Computed values

| Crystal | Space group | System | Theory | Result |
|---|---|---|---|---|
| CuSiP2 | I-42d | on the lattice of CuGeP2 | MN15-L | density of states N(E) averaged over approximately E_F ± 0.2 eV 0.587 states/eV per atom |
| PdRuTi₄ | #123 | -3% biaxial strain in the (001) plane | DFT (r2SCAN) | lowest optical-branch frequency at the BZ center (negative for an imaginary mode) 102.0 cm⁻¹ |